Simulation summary

r²SCAN predicts that Ca2AgAu2 (P4/mbm) has a nearest-neighbour spacing d(Au–Au) of 2.83 angstrom, a minimum Ca–Au interatomic distance of 2.94 angstrom and a minimum Ag–Au interatomic distance of 3.03 angstrom.
r2SCAN+SOC gives AgTiF5 (Immm) a hole-band spin splitting of 0.00 meV, a valence-band spin-splitting coefficient α of 0.00 eV Å, a conduction-electron spin splitting of 0.00 meV and a linear spin-splitting coefficient of the conduction band of 0.00 eV Å.
r²SCAN predicts that WMnPt4 (P4/mmm) has a maximum integrated spin magnetization within an atomic sphere of 3.95 Bohr magnetons.
r²SCAN predicts that Ta2Co2Zn (P4/mbm) has a Fermi-level DOS including spin-orbit effects of 0.36 per eV per atom and a cohesion energy calculated with SO coupling of 5.25 eV/atom.
r²SCAN gives AuTa2S4 (Imm2) an Au 5d projected DOS at the Fermi level (states/eV per Au atom) of 0.039, a Ta 5d projected DOS at the Fermi level (states/eV per Ta atom) of 1.14 and a S 3p projected DOS at the Fermi level (states/eV per S atom) of 0.16.
r2SCAN+rVV10 predicts that ZrAs2Te (Pm) has a 4d orbital population per Zr atom (occupied states) of 3.0, a VBM-referenced center of mass of the occupied Zr 4d partial DOS of -2.29 eV, a 4s orbital population per As atom (occupied states) of 1.7, a VBM-referenced center of mass of the occupied As 4s partial DOS of -10.28 eV, a 4p orbital population per As atom (occupied states) of 3.3 and a VBM-referenced center of mass of the occupied As 4p partial DOS of -2.99 eV.
r2SCAN+rVV10 gives BiGaAlSe4 (P4/nnc) a pressure coefficient of the band gap dE_g/dP of -48.9 meV/GPa, a calculated volumetric deformation potential of the energy gap of 1.21 eV, a calculated slope of the minimum direct gap vs. ln(V/V_0) of 0.62 eV and a bulk modulus (K) of 24.8 GPa.
r²SCAN gives Mg3Pd2Sn (Cmmm) a Pd 4d projected DOS at the Fermi level (states/eV per Pd atom) of 0.12, a Sn 5s projected DOS at the Fermi level (states/eV per Sn atom) of 0.049 and a Sn 5p projected DOS at the Fermi level (states/eV per Sn atom) of 0.48.
HSE predicts that Cs3Y3NpSe8 (R-3m) has a calculated minimum direct band gap of 2.38 eV.
HSE gives Ca2FePtO6 (P21/c) a calculated band gap of 0.64 eV.
r²SCAN predicts that LaCuP2 (P4/nmm) has a La 5d projected DOS at the Fermi level (states/eV per La atom) of 0.18, a La 4f projected DOS at the Fermi level (states/eV per La atom) of 0.062, a Cu 3d projected DOS at the Fermi level (states/eV per Cu atom) of 0.14 and a P 3p projected DOS at the Fermi level (states/eV per P atom) of 0.27.
r2SCAN+U shifted to the HSE06 gap gives MnMoF5 (C2/c) a RI (long-wavelength limit) of 1.57, a clamped-ion dielectric permittivity ε(∞) of 2.47, a n(589 nm) of 1.59, a long-wavelength refractive-index anisotropy of 0.039, a birefringence at 589 nm of 0.043 and a ν_d of 44.